DFT results

Compound & Space group & Method & Remark & Energy of mixing from Cs2KMoBr6 and Cs2KMoCl6 in the Fm-3m structure [meV/atom] \\
\hline
Cs$_2$KMoBr$_4$Cl$_2$ & I4/mmm & optPBE-vdW & doubtful: the cell and its end members may not have kept one structure & 2.541 \\